Computed values

[DFT (r2SCAN)] Ta3Nb3C4N2 (space group Pm): N–neighbour distance averaged over the 5 closest atoms = 2.162 angstrom, C–neighbour distance averaged over the 5 closest atoms = 2.184 angstrom
[DFT (PBEsol)] monoclinic ordered TiSi0.5Ge1.5 (space group P2/c, no. 13), (001) face, 4.3 Å thin film: work function = 3.94 eV
[LAK] LuAlO3 (space group Cm), neutral Lu vacancy (7-fold site), 30-atom cell: net magnetic moment of the simulation cell (spin only) = 3 μ_B, maximum local spin moment = 0.427 μ_B
[PBE+D3(BJ)] monoclinic NiCrO4 (space group C2/m, no. 12): heat of formation = -1.19 eV/atom
[DFT (PBEsol)] orthorhombic ordered Sn0.5Ge0.5O2 (space group Cmmm, no. 65), (010) face, 6.6 Å thin film: ionization potential (IP) = 7.74 eV
[DFT (PBE)] KLiNb2O6 (space group P1), Ti substituting for Nb (3-fold site), 1 in 6 (remark: doubtful): cell length a = 5.342 angstrom, c-axis lattice parameter = 6.978 angstrom
[DFT (r2SCAN)] orthorhombic MgCdZn2O4 (space group Amm2, no. 38), Ag dopant on a Cd site (Ag_Cd), 1 out of 4: theoretical largest gap near EF = 0.629 eV, theoretical energy gap between occupied and unoccupied states = 0.447 eV
[DFT (PBEsol)] Sn3Ge5 (space group Pmc21), As substituting for Ge (site 4 of 5), 10% As: DOS near EF (about ±0.4 eV) = 0.185 states/eV per atom
[DFT (PBE)] tetragonal WGeSi (space group I4mm, no. 107), (110) face, 9.2 Å thin film: DOS near EF (about ±0.2 eV) = 0.585 states/eV per atom
[DFT (PBE)] CuAl2-type Zr2Ni, neutral H in an interstitial position (H_i), supercell of 24 atoms, under nickel-rich conditions: defect formation enthalpy ΔHf = -0.65 eV
[DFT (r2SCAN)] thorite (ThSiO4), (110) face, 10.1 Å thin film: surface energy γ = 1.25 J/m^2
[DFT (PBE)] fluorite-type CoSi2 (space group Fm-3m), (110) surface, 9.4 Å film: theoretical energy band gap = 0.00 eV
[PBE+D3(BJ)] monoclinic MgSn5O6 (space group Pm, no. 6), two-dimensional crystal, 2-layer stack: average nearest-neighbor distance = 2.146 angstrom, thickness d from the bottommost to the topmost atom = 7.261 angstrom, avg. interlayer spacing = 4.777 angstrom
[HSE06@PBE] phenacite-type Ge3N4, (0001) face, 6.2 Å thin film: ionization potential (IP) = 7.07 eV
[DFT-LDA] Sb2STe2 (space group R3m), sheet, 1 layer (remark: doubtful): electron affinity = 5.14 eV
[WC] NiAg3, (111) film, about 9 Å thick: theoretical energy band gap = 0.00 eV
[hybrid DFT (HSE06)] SnGe3Si8 (space group P3m1), P substituting for Si (site 4 of 8), 1 in 24: net magnetic moment of the simulation cell (spin only) = 1 μ_B, maximum local spin moment = 0.055 μ_B
[DFT (PBE)] tetragonal ordered Ge0.5Si0.5O2 (space group P-421m, no. 113), Sb dopant on a Si site (Sb_Si), 1 out of 4: cell length a = 4.482 angstrom, c-axis lattice parameter = 5.788 angstrom, mean dopant-site bond length (CN = 6) = 2.032 angstrom, atomic volume change ΔΩ/Ω0 = 8.509 %
[r²SCAN+D3(BJ)] face-centered cubic Au, (111) face, 9.4 Å thin film: work function = 5.18 eV; vs experiment: work function 5.3 eV (single crystal, (111) face)
[rev-vdW-DF2] monoclinic ordered MoS1.5Se0.5 (space group P21/m, no. 11): heat of formation = -0.95 eV/atom
[DFT (PBEsol)] bcc Fe, (111) face, 9.7 Å thin film: average nearest-neighbor distance = 2.358 angstrom, film thickness (nucleus to nucleus) = 8.681 angstrom, minimum distance between any two atoms = 2.334 angstrom
[DFT (PBE)] epsilon-TaN (space group P-62m, no. 189), (10-10) face, 7.5 Å thin film: DOS near EF (about ±0.2 eV) = 0.374 states/eV per atom
[AM05] rock-salt SrS: theoretical energy band gap = 2.40 eV; vs experiment: band gap 4.3 eV (rock salt, indirect)
[DFT (PBEsol)] rhombohedral ordered PbTe0.5S0.5 (space group R-3m, no. 166), biaxial ε∥ = -1.5% in (0001) ∥ {111}_cubic: theoretical largest gap near EF = 0.321 eV, theoretical energy gap between occupied and unoccupied states = 0.321 eV
[DFT (PBE)] orthorhombic CrTaO4 (space group Cmmm, no. 65), Hf dopant on a Ta site (Hf_Ta), 1 out of 4: cell length a = 6.543 angstrom, lattice constant b = 6.615 angstrom, c-axis lattice parameter = 3.081 angstrom, mean dopant-site bond length (CN = 6) = 2.075 angstrom, atomic volume change ΔΩ/Ω0 = 0.189 %
[DFT (PBE)] orthorhombic Pb2LaNbO6 (space group Pmm2, no. 25) (remark: doubtful: it includes the strain energy of another functional's geometry): heat of formation = -2.18 eV/atom
[DFT (PBEsol)] MgZn2O3 (space group P3m1), neutral Mg vacancy (site 2 of 2), 36-atom cell, from the pure elements: defect formation enthalpy ΔHf = 8.49 eV
[DFT (PBE)] tetragonal ZrCuInBi (space group P4/nmm, no. 129), (100) face, 4.2 Å thin film: average nearest-neighbor distance = 2.753 angstrom, film thickness (nucleus to nucleus) = 4.616 angstrom, minimum distance between any two atoms = 2.728 angstrom
[PBE0@PBE] orthorhombic Si2N2O (space group Cmc21, no. 36), (010) face, 5.5 Å thin film: electron affinity = 2.88 eV
[DFT (r2SCAN)] trigonal YScInN3 (space group P3m1, no. 156), (11-20) face, 6.6 Å thin film: electron affinity = 2.69 eV
[DFT (r2SCAN)] tetragonal Ge5HfN8 (space group I-4, no. 82), Al dopant on a Ge site (Al_Ge) (site 2 of 2), 1 out of 10: net magnetic moment of the simulation cell (spin only) = 0.999 μ_B, maximum local spin moment = 0.070 μ_B
[PET-OMat-S+D3(BJ) (machine-learned potential)] cubic ordered In0.75Ga0.25N (space group P-43m, no. 215): mean atomic volume = 14.6 Å^3/atom